DFT results

Crystal & Theory & Remark & Result \\
\hline
lone rhodium adatom at a B step on Rh(111) whose edge has ruthenium in every second site & transition-state theory on r²SCAN+rVV10 with PBEsol's prefactor & this method missed its lab check on barriers; the slab's magnetism may be an artefact; the added element's arrangement is assumed; the prefactor is assumed, and may be tenfold off; only a scale, as the barrier is under 3 kT & frequency per pathway of exchange descent at the step edge at 400 °C 2e+11 s⁻¹ \\
lone W adatom on stepped Pt(111) at the B step (triangular microfacet) & transition-state theory on PBEsol & the same calculation in r2SCAN+rVV10 missed its lab check on barriers; the adatom is metastable, as it's lower once it enters or rearranges the surface; the prefactor is assumed, and may be tenfold off & frequency per pathway of exchange descent at the step edge at 25 °C 3.6e+08 s⁻¹; frequency per pathway of exchange descent at the step edge at 100 °C 2.4e+09 s⁻¹; frequency per pathway of exchange descent at the step edge at 250 °C 2e+10 s⁻¹; frequency per pathway of exchange descent at the step edge at 400 °C 6.6e+10 s⁻¹ \\
Ru(0001) B step with a triangular microfacet, Ti at every third edge position and a single Ru adatom at it & transition-state theory on r²SCAN+rVV10 with PBEsol's prefactor & this method missed its lab check on barriers; the adatom is metastable, as it's lower once it enters or rearranges the surface; functionals disagree on its spin; the slab's magnetism may be an artefact; the added element's arrangement is assumed; the prefactor is assumed, and may be tenfold off & frequency per pathway of exchange descent at the step edge at 25 °C 2.9e+08 s⁻¹; frequency per pathway of exchange descent at the step edge at 100 °C 2e+09 s⁻¹; frequency per pathway of exchange descent at the step edge at 250 °C 1.7e+10 s⁻¹; frequency per pathway of exchange descent at the step edge at 400 °C 5.6e+10 s⁻¹ \\
a single Ir adatom at a B step (with a triangular microfacet), with Al in every second site of its edge, of Ir(111) & transition-state theory on PBEsol with r²SCAN+rVV10's prefactor & the same calculation in r2SCAN+rVV10 missed its lab check on barriers; the adatom is metastable, as it's lower once it enters or rearranges the surface; the added element's arrangement is assumed; the prefactor is assumed, and may be tenfold off; only a scale, as the barrier is under 3 kT & frequency per pathway of exchange descent at the step edge at 25 °C 4.8e+11 s⁻¹; frequency per pathway of exchange descent at the step edge at 100 °C 6.5e+11 s⁻¹; frequency per pathway of exchange descent at the step edge at 250 °C 9.3e+11 s⁻¹; frequency per pathway of exchange descent at the step edge at 400 °C 1.1e+12 s⁻¹ \\
Mo adatom at a close-packed step on Mo(110) with In at alternate step-edge sites & transition-state theory on r²SCAN+rVV10 & this method missed its lab check on barriers; the adatom is metastable, as it's lower once it enters or rearranges the surface; the slab's magnetism may be an artefact; the added element's arrangement is assumed; the prefactor is assumed, and may be tenfold off & frequency per pathway of exchange descent at the step edge at 25 °C 15 s⁻¹; frequency per pathway of exchange descent at the step edge at 100 °C 2500 s⁻¹; frequency per pathway of exchange descent at the step edge at 250 °C 870000 s⁻¹; frequency per pathway of exchange descent at the step edge at 400 °C 2.2e+07 s⁻¹ \\
isolated Cu adatom at an Al-alloyed A-type step edge on Cu(111) (Al in alternate edge sites) & transition-state theory on PBEsol with r²SCAN+rVV10's prefactor & the same calculation in r2SCAN+rVV10 missed its lab check on barriers; the added element's arrangement is assumed; the prefactor is assumed, and may be tenfold off & frequency per pathway of exchange descent at the step edge at 25 °C 5.6e+07 s⁻¹; frequency per pathway of exchange descent at the step edge at 100 °C 4.6e+08 s⁻¹; frequency per pathway of exchange descent at the step edge at 250 °C 5.1e+09 s⁻¹; frequency per pathway of exchange descent at the step edge at 400 °C 1.9e+10 s⁻¹ \\
single Mo adatom at a square-microfacet (A-type) step on the Co(0001) surface & transition-state theory on RPBE & the same calculation in r2SCAN+rVV10 missed its lab check on barriers; functionals disagree on its spin; the prefactor is assumed, and may be tenfold off & frequency per pathway of exchange descent at the step edge at 25 °C 1.5e+10 s⁻¹; frequency per pathway of exchange descent at the step edge at 100 °C 4.3e+10 s⁻¹; frequency per pathway of exchange descent at the step edge at 250 °C 1.5e+11 s⁻¹ \\
single Au adatom at a square-microfacet (A-type) step on the Al(111) surface & transition-state theory on r²SCAN+rVV10 & this method missed its lab check on barriers; the prefactor is assumed, and may be tenfold off; only a scale, as the barrier is under 3 kT & frequency per pathway of exchange descent at the step edge at 25 °C 8.6e+11 s⁻¹; frequency per pathway of exchange descent at the step edge at 100 °C 9.5e+11 s⁻¹; frequency per pathway of exchange descent at the step edge at 250 °C 1.1e+12 s⁻¹; frequency per pathway of exchange descent at the step edge at 400 °C 1.1e+12 s⁻¹ \\
a single Ru adatom at a B step (with a triangular microfacet) of Ni(111) & transition-state theory on RPBE & the same calculation in r2SCAN+rVV10 missed its lab check on barriers; the adatom is metastable, as it's lower once it enters or rearranges the surface; the prefactor is assumed, and may be tenfold off; only a scale, as the barrier is under 3 kT & frequency per pathway of exchange descent at the step edge at 25 °C 1.9e+12 s⁻¹; frequency per pathway of exchange descent at the step edge at 100 °C 1.9e+12 s⁻¹; frequency per pathway of exchange descent at the step edge at 250 °C 2e+12 s⁻¹; frequency per pathway of exchange descent at the step edge at 400 °C 2e+12 s⁻¹ \\
a single Rh adatom at a close-packed step of W(110) & transition-state theory on RPBE with r²SCAN+rVV10's prefactor & the same calculation in r2SCAN+rVV10 missed its lab check on barriers; the prefactor is assumed, and may be tenfold off & frequency per pathway of exchange descent at the step edge at 25 °C 2.3e-15 s⁻¹; frequency per pathway of exchange descent at the step edge at 100 °C 5.6e-10 s⁻¹; frequency per pathway of exchange descent at the step edge at 250 °C 0.00079 s⁻¹; frequency per pathway of exchange descent at the step edge at 400 °C 2.0 s⁻¹ \\
single W adatom at a close-packed step on vicinal Ag(100) & transition-state theory on RPBE with r²SCAN+rVV10's prefactor & the same calculation in r2SCAN+rVV10 missed its lab check on barriers; the adatom is metastable, as it's lower once it enters or rearranges the surface; the prefactor is assumed, and may be tenfold off & frequency per pathway of exchange descent at the step edge at 25 °C 2.2e+08 s⁻¹; frequency per pathway of exchange descent at the step edge at 100 °C 1.4e+09 s⁻¹; frequency per pathway of exchange descent at the step edge at 250 °C 1.1e+10 s⁻¹; frequency per pathway of exchange descent at the step edge at 400 °C 3.7e+10 s⁻¹ \\